DFT results

With DFT (PBE), we obtain for Al₄SbAs₃ (space group P4̄3m) an elastic stiffness constant C44 of 47.16 GPa, a VRH Poisson's ratio of 0.246, a hardness (Vickers, empirical estimate) of 5.632 GPa, a longitudinal sound velocity v_l (polycrystalline) of 5.443 km s⁻¹, a transverse sound velocity v_t of the polycrystalline aggregate of 3.158 km s⁻¹ and a Debye temperature from elastic constants of 355.8 K.